compound  case  functional  remark  result
gaseous AlCpMe2  name: (cyclopentadienyl)dimethylaluminium  PBE0-D3(BJ)//ωB97X-D3(BJ)  not checked against measurements  ionisation energy (vertical) 7.91 eV; adiabatic ionization potential 7.77 eV
gaseous CoCp2  name: bis(cyclopentadienyl)cobalt  r2SCAN-D4//ωB97X-D3(BJ)  the double hybrid and the other functionals disagree; a ground state's spin is unsure  ionisation energy (vertical) 5.44 eV; adiabatic ionization potential 5.25 eV
gaseous OsH3  name: osmium trihydride  r2SCAN-D4//ωB97X-D3(BJ)  not checked against measurements  ionisation energy (vertical) 8.71 eV; adiabatic ionization potential 8.54 eV; VEA 0.79 eV
gaseous ScCl3(CO)  name: carbonyltrichloroscandium  ωB97M-V//ωB97X-D3(BJ)  not checked against measurements  ionisation energy (vertical) 11.38 eV; adiabatic ionization potential 10.62 eV; VEA 1.14 eV; adiabatic EA 1.92 eV; vertical detachment energy of the anion 2.63 eV
gaseous CI3  name: triiodomethyl radical  B2GP-PLYP-D3(BJ)//ωB97X-D3(BJ)  not checked against measurements  ionisation energy (vertical) 7.34 eV; VEA 1.26 eV; adiabatic EA 2.38 eV; vertical detachment energy of the anion 3.07 eV
gaseous MgH(OiPr)  name: hydrido(isopropoxo)magnesium  B2GP-PLYP-D3(BJ)//ωB97X-D3(BJ)  not checked against measurements  ionisation energy (vertical) 9.46 eV; adiabatic ionization potential 8.91 eV; adiabatic EA 0.20 eV; vertical detachment energy of the anion 0.80 eV
gaseous c-C4F7  name: heptafluorocyclobutyl radical  PBE0-D3(BJ)//ωB97X-D3(BJ)  not checked against measurements  ionisation energy (vertical) 10.79 eV; VEA 2.14 eV; vertical detachment energy of the anion 3.78 eV
gaseous GaMe3(PH3)  name: trimethyl(phosphine)gallium  CCSD(T)//ωB97X-D3(BJ)  not checked against measurements  ionisation energy (vertical) 9.08 eV; adiabatic ionization potential 8.04 eV
gaseous OsH2  name: osmium dihydride  B2GP-PLYP-D3(BJ)//ωB97X-D3(BJ)  not checked against measurements  ionisation energy (vertical) 8.38 eV; adiabatic ionization potential 8.33 eV; adiabatic EA 1.34 eV; vertical detachment energy of the anion 2.11 eV
gaseous SiCl2(PMe3)  name: dichloro(trimethylphosphine)silicon  ωB97M-V//ωB97X-D3(BJ)  not checked against measurements  ionisation energy (vertical) 7.82 eV; adiabatic ionization potential 7.16 eV; adiabatic EA 0.13 eV; vertical detachment energy of the anion 2.03 eV
gaseous Ga(NH2)  name: amidogallium  CCSD(T)//ωB97X-D3(BJ)  -  ionisation energy (vertical) 9.18 eV
gaseous MoH(CO)  name: carbonylhydridomolybdenum  CCSD(T)//ωB97X-D3(BJ)  not checked against measurements  ionisation energy (vertical) 8.00 eV; adiabatic ionization potential 7.06 eV
gaseous Nb(NtBu)F  name: (tert-butylimido)fluoroniobium  ωB97M-V//ωB97X-D3(BJ)  not checked against measurements  ionisation energy (vertical) 7.03 eV; adiabatic ionization potential 6.82 eV
gaseous SnMe2I2  name: diiododimethyltin  B2GP-PLYP-D3(BJ)//ωB97X-D3(BJ)  not checked against measurements  ionisation energy (vertical) 9.01 eV; adiabatic ionization energy (AIE) including structural rearrangement of the cation 8.59 eV; adiabatic EA 1.49 eV
gaseous Lu(OH)2  name: dihydroxolutetium  CCSD(T)//ωB97X-D3(BJ)  not checked against measurements  ionisation energy (vertical) 6.08 eV; adiabatic ionization potential 6.07 eV; VEA 0.93 eV; adiabatic EA 1.05 eV; vertical detachment energy of the anion 1.01 eV
gaseous Al(tBu)2  name: bis(tert-butyl)aluminium  ωB97M-V//ωB97X-D3(BJ)  not checked against measurements  ionisation energy (vertical) 6.40 eV; VEA 0.80 eV; adiabatic EA 1.15 eV; vertical detachment energy of the anion 1.40 eV
gaseous GeFI2  name: fluorodiiodogermyl radical  r2SCAN-D4//ωB97X-D3(BJ)  not checked against measurements  ionisation energy (vertical) 8.84 eV; adiabatic ionization potential 8.16 eV; adiabatic EA 3.65 eV
gaseous AlCl2(Me-amd)  name: dichloro(N,N'-dimethylacetamidinato)aluminium  PBE0-D3(BJ)//ωB97X-D3(BJ)  not checked against measurements  ionisation energy (vertical) 8.52 eV; adiabatic ionization potential 8.17 eV
gaseous RuCpH  name: (cyclopentadienyl)hydridoruthenium  r2SCAN-D4//ωB97X-D3(BJ)  not checked against measurements  ionisation energy (vertical) 7.27 eV; adiabatic ionization potential 7.00 eV; VEA 0.51 eV
gaseous CMe2  name: dimethylcarbon  PBE0-D3(BJ)//ωB97X-D3(BJ)  not checked against measurements; a ground state's spin is unsure  ionisation energy (vertical) 8.09 eV; adiabatic ionization potential 7.29 eV
gaseous AlF3(NCMe)  name: (acetonitrile)trifluoroaluminium  ωB97M-V//ωB97X-D3(BJ)  not checked against measurements; unsure, as CCSD(T) disagrees  ionisation energy (vertical) 12.93 eV; adiabatic ionization potential 12.00 eV
gaseous Ta(O)H  name: hydridooxotantalum  PBE0-D3(BJ)//ωB97X-D3(BJ)  not checked against measurements; a ground state's spin is unsure  ionisation energy (vertical) 7.94 eV; adiabatic ionization potential 7.82 eV; VEA 1.19 eV; adiabatic EA 1.22 eV
gaseous PH2(SH)  name: (sulfanyl)phosphine  B2GP-PLYP-D3(BJ)//ωB97X-D3(BJ)  not checked against measurements  ionisation energy (vertical) 9.83 eV; adiabatic ionization potential 8.96 eV; adiabatic EA 0.04 eV; vertical detachment energy of the anion 1.42 eV
gaseous ZrCpCl  name: chloro(cyclopentadienyl)zirconium  r2SCAN-D4//ωB97X-D3(BJ)  not checked against measurements  ionisation energy (vertical) 6.45 eV; adiabatic ionization potential 6.42 eV; VEA 0.81 eV
gaseous WF2Cl  name: chlorodifluorotungsten  PBE0-D3(BJ)//ωB97X-D3(BJ)  not checked against measurements  ionisation energy (vertical) 8.84 eV; VEA 1.15 eV; adiabatic EA 1.17 eV; vertical detachment energy of the anion 1.28 eV
gaseous NbF5  name: niobium pentafluoride  CCSD(T)//ωB97X-D3(BJ)  not checked against measurements  ionisation energy (vertical) 15.27 eV; adiabatic ionization potential 13.28 eV; VEA 1.18 eV; adiabatic EA 1.90 eV; vertical detachment energy of the anion 2.58 eV
gaseous Zr(OtBu)3  name: tris(tert-butoxo)zirconium  ωB97M-V//ωB97X-D3(BJ)  not checked against measurements  ionisation energy (vertical) 5.80 eV; adiabatic ionization potential 5.55 eV; VEA 0.23 eV; adiabatic EA 0.33 eV; vertical detachment energy of the anion 0.34 eV
gaseous Ta(O)Me  name: methyloxotantalum  ωB97M-V//ωB97X-D3(BJ)  not checked against measurements; spin-contaminated  ionisation energy (vertical) 7.47 eV; adiabatic ionization potential 7.37 eV; VEA 1.14 eV; adiabatic EA 1.25 eV
gaseous IrMe(CO)  name: carbonyl(methyl)iridium  r2SCAN-D4//ωB97X-D3(BJ)  not checked against measurements  ionisation energy (vertical) 8.04 eV; adiabatic ionization potential 8.04 eV; VEA 0.88 eV; vertical detachment energy of the anion 2.65 eV
gaseous GeMe(OH)2  name: dihydroxo(methyl)germanium  ωB97M-V//ωB97X-D3(BJ)  not checked against measurements  ionisation energy (vertical) 8.09 eV; adiabatic ionization potential 6.91 eV; VEA 1.09 eV; adiabatic EA 1.88 eV; vertical detachment energy of the anion 2.50 eV
gaseous CoF2(OH)  name: difluoro(hydroxo)cobalt  B2GP-PLYP-D3(BJ)//ωB97X-D3(BJ)  not checked against measurements  ionisation energy (vertical) 12.24 eV; VEA 3.00 eV; adiabatic EA 3.50 eV; vertical detachment energy of the anion 4.09 eV
gaseous RuCl  name: ruthenium monochloride  CCSD(T)//ωB97X-D3(BJ)  not checked against measurements; includes a large, rough spin-orbit shift  ionisation energy (vertical) 8.22 eV; adiabatic ionization potential 8.12 eV; adiabatic EA 1.57 eV